DFT results

crystal, space group, theory, remark, result
Cl6 Er1 Pb1 Tl1, P-31c, r2SCAN+rVV10 shifted to the HSE06 gap, 4f levels left out, "photon energy hν at the 1 per micron onset of direct absorption 5.02 eV; calculated blueshift of the absorption onset from the bandgap 0.04 eV; photon energy hν at the 10 per micron onset of direct absorption 5.48 eV; linear absorption coefficient (direct transitions, 589 nm) 0.00 per μm; ideal solar cell efficiency for a 0.5 μm thick absorber with direct absorption only 0.0 %"
Au6 Hf1 Mg5, Immm, r²SCAN, -, imaginary part of the interband dielectric function at 0.5 eV 138; imaginary part of the interband dielectric function at 0.75 eV 74; imaginary part of the interband dielectric function at 1 eV 57; imaginary part of the interband dielectric function at 1.25 eV 38; imaginary part of the interband dielectric function at 1.5 eV 26; imaginary part of the interband dielectric function at 2 eV 14
Au6 Mn2 Pd3, C2/m, r²SCAN, -, abs(m_spin) on Mn (SOC) 4.29 μ_B
Cu1 Fe1 Ni1, Imm2, r²SCAN, -, enthalpy of formation 0.0 eV/atom
Au1 Pt4 Pu1, F-43m, r²SCAN, -, number of electrons in occupied 6d states per Pu atom 2.8; mean energy of the filled plutonium 6d states measured from the Fermi level -3.48 eV; number of electrons in occupied 5f states per Pu atom 5.1; mean energy of the filled plutonium 5f states measured from the Fermi level -1.69 eV; number of electrons in occupied 5d states per Pt atom 8.9; mean energy of the filled platinum 5d states measured from the Fermi level -3.31 eV
Al1 Nb3 Ta2, Cmmm, r²SCAN, -, unsigned quadrupole coupling constant (QCC) of Al 2.06 MHz; highest ν_NQR(Al) 0.559 MHz
Co5 Ir1 Sc6, Cmmm, r²SCAN, -, B_0 111 GPa
Ir1 Pt1 Rh1 Zr1, Pmmm, r²SCAN, -, mean Bader effective charge Q_B of Zr 1.85 e; mean Bader effective charge Q_B of Rh -0.36 e; mean Bader effective charge Q_B of Ir -0.70 e; mean Bader effective charge Q_B of Pt -0.79 e